r2SCAN ΔSCF on r2SCAN+rVV10 geometries gives a surface O atom (bonded to 3 Hf, and to Zr of the adsorbate; 0.5 Å below the adsorbate-free surface's top heavy atom; one of 2 alike) beside the adsorbed product of the step Zr(NMe2)4 → Zr(NMe2)3* + NMe2* on clean (-111) face of HfO2 in the monoclinic phase (coverage 0.76 per nm²) (remark: its lab check passed, but had no case like this; the product may have lower forms) an EB(O 1s) (adsorbate-free surface E_vac = 0, calibrated to one experimental line) of 535.47 eV, a ΔBE(O 1s) vs. the substrate peak of -0.02 eV, an O 1s initial-state shift vs. the substrate line of 0.11 eV and a final-state contribution to the O 1s core-level shift relative to the substrate peak of -0.13 eV.
r2SCAN ΔSCF on r2SCAN+rVV10 geometries predicts that a surface O atom (bonded to H and Si, and to Mn of the adsorbate; level with the adsorbate-free surface's top heavy atom) beside the adsorbed product of the step O-Mn(EtCp)* + H2S → O-Mn(SH)* + EtCpH (earlier: Mn(EtCp)2 binds at O-H and loses EtCp as EtCpH) on α-cristobalite SiO2(101) surface with 4.9 single silanol groups per nm² (coverage 0.61 per nm²) (remark: its lab check passed, but had no case like this; the product may have lower forms) has an EB(O 1s) (adsorbate-free surface E_vac = 0, calibrated to one experimental line) of 539.09 eV, a ΔBE(O 1s) vs. the substrate peak of 1.12 eV, an O 1s initial-state shift vs. the substrate line of 0.80 eV and a final-state contribution to the O 1s core-level shift relative to the substrate peak of 0.32 eV.
HSE06 ΔSCF on r2SCAN+rVV10 geometries predicts that an O atom (bonded to C, and to Al of the surface) of intact adsorbed COS on clean (0001)-oriented α-Al2O3 surface (coverage 0.73 per nm²) (remark: its lab check passed, but had no case like this) has an EB(O 1s) (adsorbate-free surface E_vac = 0, calibrated to one experimental line) of 537.90 eV and a ΔBE(O 1s) vs. the substrate peak of 2.66 eV.